compound & space group & theory & remark & formation energy per atom [eV per atom] \\
\hline
NaSr$_3$PbB$_3$N$_6$ & R-3m, no. 166 & WC & doubtful: it includes the strain energy of another functional's geometry & -0.9 \\
titanium gold carbide Ti$_2$Au$_2$C & R-3m, no. 166 & PET-MAD-S 1.6 (machine-learned potential) & - & -0.6 \\
potassium rhodium phosphide KRh$_2$P$_2$ & I4/mmm, no. 139 & r2SCAN+D3(BJ)-ATM & - & -0.9 \\
TiNb$_2$SiGe$_5$ & C2, no. 5 & optB88-vdW & doubtful: it includes the strain energy of another functional's geometry & -0.3 \\
TiAuCu$_2$ intermetallic & Fm-3m, no. 225 & LDA & doubtful: it includes the strain energy of another functional's geometry & -0.2 \\
aluminum hafnium niobium oxide AlHfNbO$_6$ & P4$_2$nm, no. 102 & rMS-RPBEl & doubtful: it includes the strain energy of another functional's geometry & -2.9 \\
Y3Ag3Si2Ge & P-62m & LDA & doubtful: it includes the strain energy of another functional's geometry & -0.7 \\
K2SnSeTe & P21/m & r2SCAN-L & - & -0.9 \\